Calculated properties

When Ti3Nb2Ru5 [P2/m] is calculated with DFT-PBEsol, the formation energy is -0.53 eV per atom. We ran DFT-PBEsol on GeSi3C3Sn [P3m1] and found that its density of states within about 0.4 eV of the Fermi level is 0.178 states/eV per atom. We ran optB88-vdW on Hg substituting for Ga in BaRh2GaAs [I4mm] (1 in 5) (remark: doubtful: it includes the strain energy of another functional's geometry) and found that its substitution energy is 1.22 eV. When a neutral In-on-Hf antisite (14-fold site) in Hf6PtIn2 [P-62m] (27-atom cell) is calculated with DFT-PBEsol, the density of states within about 0.4 eV of the Fermi level is 0.839 states/eV per atom. When the Si_Ge× defect (site 4 of 7) in Ge7Si2C3 [Cm] (36-atom supercell) is calculated with r²SCAN+SOC, the density of states within about 0.4 eV of the Fermi level is 0.049 states/eV per atom. We ran r²SCAN+rVV10 on Mo3ReS7Te [Pm] and found that its density of states within about 0.4 eV of the Fermi level is 0.243 states/eV per atom, its spin polarisation near the Fermi level is 11.07 % and its largest spin moment on one atom is 0.301 μB. We ran DFT-PBEsol on Ti4NiAg [P4/mmm] and found that its volume is 15.4 Å³ per atom. We ran evGW0@PBEsol on SnZn3S4 [P-43m] and found that its calculated band gap is 1.24 eV. We ran N12 on the V_La× defect (14-fold site) in La5Si3O [Fmmm] (36-atom simulation cell, with respect to the elemental phases) (remark: doubtful: it includes the strain energy of another functional's geometry) and found that its formation energy is 1.90 eV. When the Ni_Rh defect in RhCo4Al5 [P4/mmm] (1 of 4 replaced) is calculated with DFT-r2SCAN (remark: doubtful), the lattice constant a is 2.867 Å, the lattice constant c is 14.21 Å, the mean distance from the doped site to its 14 nearest neighbours is 2.683 Å and the change in volume per atom is 0.100 %. When the (100) surface of CrPtNi3 [C2/m] (slab thickness = 19.0 Å) is calculated with HISS, the density of states within about 0.2 eV of the Fermi level is 0.626 states/eV per atom. When the (001) surface of Pt8PdAl2 [C2/m] (slab thickness = 11.9 Å) is calculated with DFT-r2SCAN, the work function is 4.96 eV. We ran DFT-HSE06 on Ta3Mo2Fe [P4/mmm] and found that its net magnetic moment is 0.19 μB per atom. When the Sb_Se defect (site 3 of 4) in TiMo3Se8 [Pmm2] (1 of 16 replaced) is calculated with rMS-RPBEl (remark: doubtful: it includes the strain energy of another functional's geometry), the substitution energy is 1.85 eV. We ran DFT (LDA) on AgZnAsO4 [I-4] and found that its mean electronic relative permittivity is 3.861 and its long-wavelength refractive index (mean over directions) is 1.965. When SrMg2Rh2 [I4/mmm] is calculated with TM, the density of states within about 0.4 eV of the Fermi level is 0.537 states/eV per atom. When Sn substituting for Ga in LaIr2Ga2 [I4/mmm] (1 in 10) is calculated with DFT-r2SCAN, the substitution energy is 0.65 eV. We ran DFT-r2SCAN on a neutral H interstitial in La2CoPtO6 [P21/c] (40-atom cell, from the pure elements) and found that its formation energy is 1.23 eV. We ran DFT-HSE06 on the Sn_Al defect in uranium trialuminide [Pm-3m] (1 of 24 replaced) (remark: not the ground state; doubtful) and found that its substitution energy is -0.10 eV. When FeZnO3 [R-3] is calculated with r²SCAN+rVV10, the density of states within about 0.4 eV of the Fermi level is 0.327 states/eV per atom, the spin polarisation near the Fermi level is 95.40 % and the largest spin moment on one atom is 3.376 μB. We ran DFT-HSE06 on PdAu8Zn6 [R-3] (remark: doubtful) and found that its density of states within about 0.4 eV of the Fermi level is 0.238 states/eV per atom. When the H_O defect in Be2BO3F [R-3c] (1 of 18 replaced) is calculated with DSH, the calculated gap between filled and empty levels is 4.666 eV, the net spin moment of the cell is 1 μB and the largest spin moment on one atom is 0.040 μB. We ran DFT-HSE06 on ordered LaAs0.5Sb0.5 [P4/mmm] and found that its density of states within about 0.2 eV of the Fermi level is 0.048 states/eV per atom. When ordered Ba0.875Sr0.125S [P-6m2] is calculated with DFT (LDA) (remark: doubtful: it includes the strain energy of another functional's geometry), the energy of mixing from BaS and SrS in the P63/mmc structure is 7.124 meV/atom.